Simulation summary

Q: What does optB88-vdW give for a 2D sheet of Hf3VSe8 in C2/m (1-layer-thick film) (remark: doubtful)?
A: The vacuum work function is 5.49 eV.

Q: What does PBE give for a neutral Ti antisite on the W site in TiWAl6 in P4/mmm (32-atom simulation cell)?
A: The density of electronic states g(E) within roughly 0.4 eV on either side of the Fermi level is 0.333 states/eV per atom.

Q: What does r²SCAN give for Sr2RuSnO6 in I4/m?
A: The density of electronic states g(E) within roughly 0.4 eV on either side of the Fermi level is 0.153 states/eV per atom, the spin polarization around the Fermi energy is -98.26 % and the highest spin moment of any atom is 1.126 Bohr magnetons.

Task: estimate the PET-OMat-S (machine-learned potential) result for LiSbS2 in P2_1/m.
Answer: volume per atom 21.7 A^3/atom

Task: estimate the r2SCAN+SOC result for a substitutional Te impurity at the As site (site 2 of 3) in Ga5AlP3As3 in Pm (1 out of 6) (remark: doubtful: it includes the strain energy of another functional's geometry).
Answer: substitution energy E_sub 1.46 eV

Task: estimate the HSE06@PBE result for a 2D sheet of Sn4S5Se3 in Pm (2L) (remark: doubtful).
Answer: CBM depth below vacuum 4.93 eV

Task: estimate the PBEsol result for the (110) surface of CoPd2Ni2 in I4mm (3.7 Å film).
Answer: magnetization M 0.87 μB/atom

Measurements on ZrO2 (phase not stated) find an electron affinity of 2.07 eV.
Task: estimate the PBE result for the (100) facet of ZrO2 in P4_2/nmc (film thickness 9.0 Å).
Answer: CBM depth below vacuum 2.08 eV

Task: estimate the LDA result for the neutral Te self-interstitial in Cr2Te3 in R-3 (30-atom simulation cell).
Answer: largest displacement magnitude among host-lattice atoms 2.963 angstrom

Q: What does PBE+D3 give for BaSrH3NO6 in P-6?
A: The effective mass of electrons is 3.11 m0.

Q: What does PBE give for Pd substituting for Li (3-fold site) in Li2HfWO6 in R3 (1 in 8)?
A: The total magnetic moment per cell is 1 Bohr magnetons and the highest spin moment of any atom is 0.683 Bohr magnetons.

Q: What does HSE03 give for Ga3AlS6 in Cm?
A: The calculated largest E_g near the Fermi energy is 1.954 eV and the calculated E_gap (HOMO-LUMO) is 1.954 eV.

Task: estimate the PBE result for Au2SiP2 in Cmcm.
Answer: formation energy from the elements 0.14 eV atom⁻¹

Task: estimate the RPBE result for MnFeTe2 in P-3m1.
Answer: highest spin moment of any atom 3.704 Bohr magnetons

Q: What does PBE+D3(BJ) give for the (100) facet of Ga2Al3As5 in I-4m2 (film thickness 8.1 Å)?
A: The VBM depth below vacuum is 5.14 eV.

Task: estimate the PBE result for the (001) facet of NbV2Si6 in C222 (film thickness 6.5 Å).
Answer: calculated band-gap energy 0.00 eV

Task: estimate the PBEsol result for a neutral vacant Sb site (site 2 of 2) in a sheet of GeSb2STe3 (28-atom simulation cell) (remark: doubtful).
Answer: total magnetic moment per cell 0.285 Bohr magnetons and highest spin moment of any atom 0.042 Bohr magnetons

Q: What does vdW-DF-C09 give for TiBrCl in P4/nmm?
A: The magnetization M is 0.67 μB/atom.

Task: estimate the SevenNet-l3i5 (machine-learned potential) result for the (11-20) surface of TaNbC2 in P-6m2 (5.6 Å film).
Answer: E_surf 1.97 J/m2

Q: What does PBE give for a substitutional Al impurity at the Si site in Ge3Si3N8 in R3 (1 out of 6)?
A: The total magnetic moment per cell is 0.999 Bohr magnetons and the highest spin moment of any atom is 0.084 Bohr magnetons.

Task: estimate the PBE+D3 result for a neutral vacant P site (next to 3 Al and 1 Ga) in InGaAlP3 in P3m1 (36-atom simulation cell).
Answer: calculated largest E_g near the Fermi energy 0.468 eV and calculated E_gap (HOMO-LUMO) 0.000 eV

Task: estimate the PBE+D3(BJ) result for NbWTe4 in Cm.
Answer: average spacing between neighboring layers 6.644 angstrom

Q: What does PBE give for the (010) facet of Fe5Co in Cmmm (film thickness 4.0 Å)?
A: The magnetization M is 2.54 μB/atom.

Task: estimate the PBEsol result for a substitutional Ga impurity at the Zn site (site 1 of 2) in Zn2HfSnO6 in R3 (1 out of 8).
Answer: unit-cell edge length a 5.284 angstrom, lattice parameter c 14.21 angstrom, avg. dopant–NN distance (3 neighbors) 1.938 angstrom and relative change in mean atomic volume 0.653 %